DFT results

| Formula | Method | Energy of formation [eV per atom] | lab value |
|---|---|---|---|
| B20 PtAl | r²SCAN+D4 | -1.1 | formation enthalpy = -47.95 kcal/mol (298 K) |